First-principles data

crystal, symmetry, theory, remark, bulk modulus [GPa]
AuScBa, P4/nmm, PET-OMAD-S (machine-learned potential), -, 40
In₄Sr₃BaP₄, I4mm, DFT-r2SCAN, -, 37
Cu₆La₂Sr, P6/mmm, PET-OMAD-S (machine-learned potential), doubtful: it relaxed to a cell whose proportions differ from the given one's by over 8%, 60
Zn₆Pd₃La₂, P6̄2m, DFT-PBEsol, -, 85
Mo₃TiN₄, P6₃/mmc, SevenNet-l3i5 (machine-learned potential), -, 319
Pd4NiCuSn2, Pmmm, SevenNet-l3i5 (machine-learned potential), -, 134
Al₃GaPSb₃, R3m, DFT-PBEsol, -, 57
AlLaB₂O₆, R3̄, DFT-PBEsol, -, 160